Computed values

Task: estimate the PET-MAD-S 1.6+D3(BJ) (machine-learned potential) result for In5NP4 (R3m) (remark: without LO-TO splitting).
Answer: highest optical phonon frequency at Γ 530 1/cm

Q: What does optB88-vdW give for a neutral magnesium monovacancy in Li2MgIrO4 (P2/m) (32 atoms per supercell, pure elements as reference) (remark: doubtful: it includes the strain energy of another functional's geometry)?
A: The energy of formation is 5.48 eV.

Q: What does DFT (r2SCAN) give for a neutral Si vacancy (site 2 of 3) in Ca2Ni3ZnSi4 (P-4m2) (30-atom cell, from the pure elements)?
A: The energy of formation is 2.08 eV.

Task: estimate the optB86b-vdW result for a sheet of AcFBrI (R3m) (3 layers thick) (remark: doubtful).
Answer: conduction band minimum below the vacuum level 3.19 eV

Q: What does DFT-PBEsol give for half-Heusler VRuSb(110) (film 10.6 angstroms in thickness) (remark: doubtful: the gap is so narrow that the bands may be crossed or inverted)?
A: The calculated smallest direct gap is 0.142 eV.

Task: estimate the HISS result for ZrTi2SiO8(010) (Cmmm) (film 9.7 angstroms in thickness).
Answer: conduction band minimum below the vacuum level 4.95 eV

Task: estimate the r2SCAN+rVV10 result for the (10-10) surface of PdNiF6 (R-3) (7.1 Å film).
Answer: largest local magnetic moment (spin contribution) 1.739 Bohr magnetons

Task: estimate the r2SCAN+D3(BJ) result for InBiO2(10-10) (P63/mmc) (film 14.5 angstroms in thickness) (remark: doubtful: it includes the strain energy of another functional's geometry).
Answer: γ_surf 0.87 J m-2

Task: estimate the DFT (r2SCAN) result for Zn substituting for Ag (next to 6 Ag and 6 Pt) in Pt2Ag3 (R-3m) (1 in 21).
Answer: average DOS within approximately ±0.4 eV of the Fermi level 0.370 states/eV per atom

Q: What does PBEsol+SOC give for VWFe2(110) (P4/mmm) (film 3.9 angstroms in thickness) (remark: doubtful)?
A: The net spin moment is 0.23 Bohr magnetons per atom.

Task: estimate the DFT (r2SCAN) result for Z-phase NbCrN(110) (film 4.2 angstroms in thickness).
Answer: electron work function 3.76 eV

Task: estimate the DFT (r2SCAN) result for a carbon-for-phosphorus substitution (site 1 of 4) in InAl6P7 (I-4m2) (1 out of 14).
Answer: cell parameter a 3.863 Å, unit-cell edge length c 38.35 Å, average distance from the dopant site to its 4 nearest neighbors 2.007 Å and volume change per atom -3.693 %